Computed values

- cesium rubidium manganese bromide CsRbMn$_2$Br$_6$ (P$\bar{6}$m2): r2SCAN+SOC (remark: not the ground state) maximum site-projected spin moment 4.501 μB, maximum magnitude of the site-projected orbital moment 0.006 μB
- U$_2$N$_2$Te(101) (I4/mmm), 3.7 Å thick film: HSEsol maximum site-projected spin moment 1.522 μB
- FeTeO$_3$F (P2$_1$/c): r2SCAN+rVV10 (remark: not the ground state) maximum site-projected spin moment 4.058 μB
- dilead molybdate (Pb$_2$MoO$_5$) (C2/m), H$_{\mathrm{O}}$ center (site 3 of 4), site fraction 1/20: r²SCAN (remark: doubtful: two programs disagree under PBEsol) maximum site-projected spin moment 0.398 μB